Calculated properties

r²SCAN+rVV10 gives a (0001)-oriented CsCa2NH2 surface in No. 164 a work function of 2.07 eV.
r2SCAN predicts that Sn3Ta7O20 in No. 15 (remark: the magnetic order is undecided) has a magnetic moment of 0.03 μB/atom.